Calculated properties

Q: What does PET-OMat-S (machine-learned potential) give for Al1 Cr1 Mn1 O6 V1 (R3)?
A: The compression modulus is 184 GPa.

Task: estimate the PET-OMat-S (machine-learned potential) result for Cd2 Hg2 Se1 Te3 (P3m1).
Answer: compression modulus 35 GPa

Q: What does MACE-MPA-0 (machine-learned potential) give for C1 Ta1 V1 (P3m1)?
A: The compression modulus is 248 GPa.

Task: estimate the MACE-MPA-0 (machine-learned potential) result for Li1 Na3 Nb2 O12 Sb2 (R3).
Answer: compression modulus 127 GPa

Q: What does PET-MAD-S 1.6 (machine-learned potential) give for Al2 B2 N3 P1 (Cm)?
A: The compression modulus is 153 GPa.

Task: estimate the PET-OMAD-S (machine-learned potential) result for Al1 As2 Ga1 (P4/mmm).
Answer: compression modulus 78 GPa

Task: estimate the MACE-MPA-0 (machine-learned potential) result for Ag2 As1 Cd2 O8 P1 (Amm2).
Answer: compression modulus 89 GPa

Q: What does PBEsol give for NaLi3PbO4 (P-1)?
A: The compression modulus is 72 GPa.

Task: estimate the PET-OMAD-S (machine-learned potential) result for Al2 As1 Sb1 (P3m1).
Answer: compression modulus 57 GPa

Task: estimate the PBEsol result for Al2 Ni1 Ru1 (P4/mmm).
Answer: compression modulus 192 GPa

Task: estimate the PET-OMat-S (machine-learned potential) result for Mo1 W6 (C2/m).
Answer: compression modulus 287 GPa

Task: estimate the GFN1-xTB (tight binding) result for Ge3 Si2 Sn1 (Cmc2₁).
Answer: compression modulus 76 GPa